First-principles data

With ωB97X-D3(BJ), we obtain for gaseous IrMe2⁺ (triplet, cation of: dimethyliridium) a Ir-C distance (center to ligand) of 1.990 Å and a C-Ir-C angle of 107 degrees. With a collision-limit estimate on r2SCAN-D4//PBE0-D3(BJ), we obtain for the gas-phase reaction HfBr(OMe)3 → HfBr(OMe)2 + OMe (remark: not checked against measurements) a log10 of an upper bound on the high-pressure rate constant in s⁻¹ (200 °C) of -32.3, a log10 of an upper bound on the high-pressure rate constant in s⁻¹ (300 °C) of -23.2 and a log10 of an upper bound on the high-pressure rate constant in s⁻¹ (400 °C) of -16.8. Calculations on an In atom (neighbours O at 2.09, 2.11, 2.12, 2.17 and 2.22 Å; nearest metal In at 3.11 Å; 2.29 Å from the defect) at an O vacancy (charge +1; the missing O was bonded to 2 In and 1 Ga; nearest metals Ga at 1.8 Å, In at 2.3 Å, In at 2.4 Å, Ga at 3.2 Å and In at 3.4 Å) in low-density non-crystalline InGaZnO$_4$ (mass density 5.24 g/cm³) with HSE06 on r2SCAN geometries (remark: not checked against measurements; a learned potential made the glass; this method's Ga and In couplings were 30 to 70% too small in two measured radicals; the isotropic part lacks core polarization; this form is never the stable one in HSE06) yield an isotropic ¹¹⁵In hyperfine coupling of 114 MHz, a principal ¹¹⁵In hyperfine value (smallest in size) of 106 MHz, a principal ¹¹⁵In hyperfine value (middle in size) of 106 MHz and a principal ¹¹⁵In hyperfine value (largest in size) of 129 MHz. Calculations on a homonuclear pair of neutral strontium atoms in isolation (lowest electronic state found, classical scattering, repulsive part of the potential, vs. center-of-mass energy) with scalar-relativistic r2SCAN (remark: not checked against measurements) yield a momentum-transfer cross section (at 100 eV) of 5.28 Å², a momentum-transfer cross section (at 300 eV) of 3.13 Å², a momentum-transfer cross section (at 1000 eV) of 1.60 Å² and a momentum-transfer cross section (at 3000 eV) of 0.831 Å². With r2SCAN + defect scattering theory, we obtain for the F interstitial in VSi$_2$ (space group P6$_2$22, #180) (remark: not checked against measurements; only the initial slope, as a whole at.% may add far less) a residual resistivity in the dilute limit (averaged over directions) of 50.6 μΩ cm per at.%, a residual resistivity in the dilute limit (along a) of 60.3 μΩ cm per at.% and a residual resistivity in the dilute limit (along c) of 31.2 μΩ cm per at.%. With r2SCAN-D4//ωB97X-D3(BJ), we obtain for the gas-phase ion-pair formation e⁻ + Mo(O)HCl → MoHCl⁺ (rearranged) + O⁻ + e⁻ (remark: not checked against measurements) a thermochemical threshold energy at 0 K of 13.57 eV. Calculations on gaseous BH2(NEt2) (name: (diethylamino)borane) with CCSD(T)//ωB97X-D3(BJ) (remark: not checked against measurements) yield an adiabatic ionization energy of 8.98 eV. Calculations on cyclo[CH$_2$CH$_2$CH$_2$CHCH]* → cyclo[CH$_2$CH$_2$CHCHCH]* + H* on Ru(10-11) with r2SCAN+rVV10//rev-vdW-DF2 (remark: the same calculation in rev-vdW-DF2 missed its lab check) yield an activation barrier from the adsorbed reactant of 0.09 eV and an energy of the transition state relative to the gas-phase reactant of -2.01 eV. With RPBE, we obtain for Ru at the Σ5 (310)[001] symmetric tilt grain boundary of Rh (fcc) (solute concentration per unit boundary area: 1.09 nm⁻²) (remark: the same calculation in r2SCAN missed its lab check) a segregation energy from its most stable site in bulk Rh (negative if bound) (most stable site) of -0.08 eV. Calculations on an In atom (bonded to 6 O; 3.19 Å from the defect) at an O vacancy holding one H (charge +1; as H on metal; the missing O was bonded to 2 In and 1 Zn; nearest metals In at 2.1 Å, In at 2.1 Å, Zn at 2.2 Å, In at 3.2 Å and Zn at 3.2 Å) in amorphous In-Ga-Zn oxide (In:Ga:Zn = 5:1:3) with LAK on r2SCAN geometries (remark: such values missed their lab check, which had only other elements; a learned potential made the glass; the sign means little, as η is near 1) yield a quadrupole coupling C_Q of ¹¹⁵In of -77 MHz. With PBEsol on r2SCAN+rVV10 geometries, we obtain for a vacuum-separated ZrO$_2$ (111) slab containing 5 cation planes and constructed from the non-centrosymmetric orthorhombic structure (space group Pca2_1) (unpassivated film, in-plane lattice biaxially strained by -1.5%, c is the polar axis) (remark: not checked against measurements; includes the effect of the field from its faces' net charge) an excess energy per surface area (mean of both faces, relative to the equally strained crystal) of 1.252 J/m² and an energy relative to the bulk monoclinic (P21/c) phase without strain of 410.8 meV per cation. Calculations on the recoil ejection of Cl from the surface of clean Si(100)-p(2×2) buckled-dimer surface after addition of 13.5 Cl atoms per nm² (PKA: outermost Cl with 1 Cl–Si bond to the surface, direction: outward normal, cell: 1.18 nm², temperature: 0 K) with PBEsol on r2SCAN geometries (remark: the same calculation in r2SCAN missed its lab check on differences between elements' cohesive energies) yield a frozen-atom removal energy (to take neutral Cl far away with every atom frozen) of 4.61 eV. With r²SCAN, we obtain for an O atom (bonded to 2 In and 2 Zn; 2.83 Å from the defect) at an O vacancy (charge +2; the missing O was bonded to 2 In and 1 Zn; nearest metals Zn at 2.1 Å, In at 2.4 Å, In at 2.4 Å, Zn at 3.0 Å and In at 3.3 Å) in amorphous In-Ga-Zn oxide (In:Ga:Zn = 5:1:6) (remark: such values missed their lab check; a learned potential made the glass; includes a lasting rearrangement of the glass) a quadrupole coupling C_Q of ¹⁷O of -2.75 MHz and a field-gradient asymmetry η of 0.69. Calculations on a freestanding (110) thin film (t = 1.05 nm) of RuAl (space group Pm-3m, #221) (number of atomic layers: 5, T: 300 K, transport axis: [1-10]) with PBEsol on rescaled r2SCAN geometries (remark: not checked against measurements; functionals differ widely on its moments) yield a ballistic conductance per width of 12.5 G₀/nm, a ballistic conductance per cross-sectional area of 0.923 ×10¹⁵ S/m², a ratio to the bulk's ballistic conductance per area of 0.673 and a ratio to the bulk's conductivity (at the same constant relaxation time) of 0.518. Calculations on a surface Mo atom (bonded to 10 Mo, and to Al of the adsorbate; level with the adsorbate-free surface's top heavy atom; one of 2 alike) beside the adsorbed product of the step AlMe2* → AlMe* + Me* (earlier: AlMe3 monomer dissociates at its bond to Me) on bare Mo(110) (coverage 0.89 per nm²) with PBEsol ΔSCF on r2SCAN+rVV10 geometries (remark: its lab check passed, but had no case like this; the product may have lower forms) yield a core-level Mo 3d5/2 binding energy (from the Fermi level, calibrated to one measured line) of 227.53 eV and a core-level Mo 3d5/2 binding-energy shift (relative to the substrate's own line) of -0.37 eV. With r²SCAN, we obtain for Hf-site Si next to O-site N in monoclinic HfO$_2$ (O site (4 × Hf, 2.14–2.25 Å), q = -1) a Bader charge of O (one atom 3.9 Å from the defect's centre) of -1.30 e, a Bader charge of Hf (one atom 3.9 Å from the defect's centre) of 2.65 e, a Bader charge of Hf (one atom 4.1 Å from the defect's centre) of 2.64 e, a Bader charge of Hf (one atom 4.2 Å from the defect's centre) of 2.64 e, a Bader charge of O (one atom 4.7 Å from the defect's centre) of -1.29 e and a Bader charge of O (one atom 5.0 Å from the defect's centre) of -1.35 e. Calculations on the reaction O-H* + MoOCl4 → O-MoOCl3* + HCl on methylated amorphous SiO$_2$ as a model for SiOCH, with 2.8 Si–CH$_3$ nm⁻² and 1.4 OH nm⁻² (1.45 nm² surface unit cell, gas-phase pressure of 10 Pa) with transition-state theory on ωB97M-V//r2SCAN+rVV10 (remark: r2SCAN+rVV10 missed its lab check on sticking probabilities; one patch of a glass that a learned potential made; the slab may have a lower form) yield a log10 of the net rate per site in s⁻¹, ignoring competing reactions (150 °C) of 0.0, a log10 of the net rate per site in s⁻¹, ignoring competing reactions (250 °C) of -0.2, a log10 of the net rate per site in s⁻¹, ignoring competing reactions (350 °C) of -0.3 and a log10 of the net rate per site in s⁻¹, ignoring competing reactions (450 °C) of -0.3. Calculations on a Zn atom (bonded to 4 O; 3.14 Å from the defect) at interstitial H (charge -1; as H on metal; nearest metals In at 1.8 Å, In at 2.0 Å, In at 2.9 Å, Zn at 3.0 Å and Zn at 3.0 Å) in In-Ga-Zn oxide (amorphous, 1:1:2 metal atomic ratio) with LAK on r2SCAN geometries (remark: such values missed their lab check; a learned potential made the glass; usually not the lowest form at this charge; includes a lasting rearrangement of the glass) yield a quadrupole coupling C_Q of ⁶⁷Zn of 30.3 MHz. With r2SCAN molecular dynamics, we obtain for a knocked-on nitrogen atom in AlN (space group P6$_3$mc, #186) (wurtzite, coordinated by 4 Al, 192-atom supercell at 0 K, recoil direction about 3° from [11-20] and 38° from the direction to a bonded neighbor, impact parameter 0.2 Å with the N atom 3.1 Å ahead, single trajectory at a recoil energy of 20.6 eV) a potential energy over the perfect crystal's (at 2.7 fs) of 2.31 eV, a potential energy over the perfect crystal's (at 3.41 fs) of 3.65 eV, a potential energy over the perfect crystal's (at 5.75 fs) of 7.83 eV, a potential energy over the perfect crystal's (at 8.47 fs) of 7.77 eV, a potential energy over the perfect crystal's (at 12.34 fs) of 9.15 eV and a potential energy over the perfect crystal's (at 18.09 fs) of 12.24 eV. With r2SCAN+rVV10//rev-vdW-DF2, we obtain for the loss of one H atom from adsorbed CHNH$_2$ to the Pt(111) surface, leaving CHNH* and H* (remark: the same calculation in rev-vdW-DF2 missed its lab check) an activation barrier from the adsorbed reactant of 1.03 eV. With transition-state theory on HSE06-D3(BJ)//r2SCAN+rVV10, we obtain for dicarbonyl(cyclopentadienyl)(ethyl)ruthenium adsorbed on amorphous TiO2 with 4.1 OH per nm² (1.46 nm² cell) (remark: not checked against measurements; one patch of a glass that a learned potential made) a Arrhenius activation energy of molecular desorption (250 °C) of 1.06 eV, a log10 of the rate constant of molecular desorption in s⁻¹ (150 °C) of 5.3, a log10 of the rate constant of molecular desorption in s⁻¹ (250 °C) of 7.8, a log10 of the rate constant of molecular desorption in s⁻¹ (350 °C) of 9.4 and a log10 of the rate constant of molecular desorption in s⁻¹ (450 °C) of 10.5. Calculations on a rearranged form of bare C54-TiSi2(001), after adsorbing 15.3 H per nm² (cell area 1.57 nm²) with r2SCAN+rVV10 (remark: a rebuilt layer, which a real surface needn't reach; from a provisional projection) yield a mean ICOHP of the intact back bonds to Si, Ti before the modification (surface Si bonded to 2 H of the added atoms) of -2.75 eV and a mean ICOHP of the intact back bonds to Si, Ti after the modification (surface Si bonded to 2 H of the added atoms) of -2.04 eV. With RPBE//rev-vdW-DF2, we obtain for Ta(HCl)NCl adsorbed on (10-11)-oriented ε-TaN terminated by nitrogen atoms (remark: the same calculation in rev-vdW-DF2 missed its lab check; some starts fell apart, so it may be short-lived) a formation energy (against Ta(s), HCl(g), NH3(g) and H2(g)) of -2.10 eV. Calculations on the H interstitial next to Sn on a lattice site in Ge-I (total spin moment of 0 μB in the +1 charge state and 1 μB in the 0 charge state, with a metastable structure in the +1 charge state) with HSE06 (remark: one charge is never the lowest (negative U); the pair isn't bound at some charges; one charge would lose its carrier to a band) yield a mass-weighted displacement ΔQ between the charge states (+1/0) of 2.06 amu^½ Å and a largest displacement of an atom between the charge states (+1/0) of 0.14 Å. With r2SCAN-D4/SMD//B3LYP-D4, we obtain for the wet-etch step in which aqueous H$_3$PO$_4$ breaks the Si-O bond of SiH$_2$(OH)-OSiH$_3$ (a cluster representing HSQ) (3 additional explicit H₂O, etchant at 1 mol L⁻¹, associative reaction path) (remark: this method missed its lab check) a Gibbs energy of the reactant complex relative to the separated reactants (25 °C) of 14.6 kJ/mol, a Gibbs energy of the first transition state relative to the separated reactants (Si-O forms, 25 °C) of 59.6 kJ/mol, a Gibbs energy of the intermediate relative to the separated reactants (adduct, 25 °C) of 52.6 kJ/mol, a Gibbs energy of the second transition state relative to the separated reactants (Si-O breaks and H transfer, 25 °C) of 52.6 kJ/mol and a Gibbs energy of the product complex relative to the separated reactants (25 °C) of 30.5 kJ/mol. Calculations on the surface reaction CH$_2$CN(ads) + O(ads) → CHCN(ads) + OH(ads) on Cu(111) with r2SCAN+rVV10//rev-vdW-DF2 (remark: the same calculation in rev-vdW-DF2 missed its lab check) yield an activation barrier from the separately adsorbed reactants of 0.76 eV. Calculations on the gas-phase dissociation Nb(OMe) → Nb + OCH3 with ωB97M-V//ωB97X-D3(BJ) (remark: not checked against measurements) yield a bond dissociation energy at 0 K of 4.14 eV. With ωB97M(2) with measured sublimation enthalpies and rev-vdW-DF2's formation energy of the solid, we obtain for the reaction Ta(N(CH3)2)5(g) + 2 SiH4(g) → TaSi2(s) + 5 CH3NCH2(g) + 13/2 H2(g) (remark: the same calculation in ωB97M-V missed its lab check) a reaction enthalpy at 298 K of 4.93 eV. Calculations on lutetium and tantalum co-doped tetragonal-phase ZrO$_2$ (P42/nmc), at 12.5% and 12.5% of cation sites, respectively (zero stress, one Zr$_{24}$Lu$_4$Ta$_4$O$_{64}$ special quasirandom structure (SQS)) with PBEsol (remark: the same calculation in r2SCAN+rVV10 missed its lab check) yield an energy relative to the polar Pca21 phase of 7.3 meV per formula unit. With HSE06, we obtain for wurtzite AlN with 16.7% Be and 16.7% Ge on the cation sublattice (zero stress, one Al$_{32}$Be$_8$Ge$_8$N$_{48}$ special quasirandom structure (SQS)) a static permittivity perpendicular to c (at fixed strain) of 8.66 and a static permittivity along c (at fixed strain) of 9.93. With RPBE//rev-vdW-DF2, we obtain for cyclo[C(CH$_3$)(SiH$_3$)CHCHCHCH]* → MeCp* + SiH$_3$* on Si-terminated PtSi(011) (b < a < c) (remark: not checked against measurements) a reaction energy (each species adsorbed separately) of -0.86 eV. Calculations on gadolinium-doped wurtzite Al$_{0.75}$Sc$_{0.25}$N (4.17% of cation sites) (0 GPa, Al$_{34}$Sc$_{12}$Gd$_2$N$_{48}$ quasirandom supercell, single configuration, one polar domain) with HSE06 (remark: not checked against measurements) yield an elastic constant C11 of 314 GPa, an elastic constant C12 of 144 GPa, an elastic constant C13 of 128 GPa, an elastic constant C33 of 241 GPa and an elastic constant C44 of 101 GPa.